With r2SCAN+rVV10, we obtain for a C atom (in C4H10AlO; bonded to 3 H and C; one of 2 alike) of the adsorbed product of the step AlMe2(OiPr) → AlMe(OiPr)* + Me* on bare (0001) face of beta-Si3N4 (adsorbed at a surface density of 0.67 × 10¹⁴ per cm²) (remark: the surface is metastable, as it has a lower form; the product may have lower forms) a bonded C–H distance of 1.09 Å, a C–C bond length of 1.51 Å and a z − z(top heavy atom of the adsorbate-free surface) of 3.2 Å.
With r2SCAN+rVV10, we obtain for a C atom (in C5H7O2, which has no bond to the surface; bonded to H and 2 C) of reacted acetylacetone (enol) (split into C5H7O2 (with no bond to the surface) and H (on N)) on GaN(10-10), with one NH2 on each top Ga and one H on each top N (coverage 1.01 per nm²) (remark: other products may be lower) a bonded C–H distance of 1.08 Å, a lower end of the C–C bond-length range of 1.40 Å, a longest C–C bond length of 1.42 Å and a z − z(top heavy atom of the adsorbate-free surface) of 2.5 Å.